Calculated properties

Crystal	Space group	Case	Theory	Result
PtV2Si2	P4/mbm	on the lattice of PtNi2Si2	WC	N(E) within ~0.2 eV of E_F 0.778 states/eV per atom
MgZn2WN4	I-42m	-	PBEsol	mean long-wavelength refractive index 2.534; n_e − n_o 0.189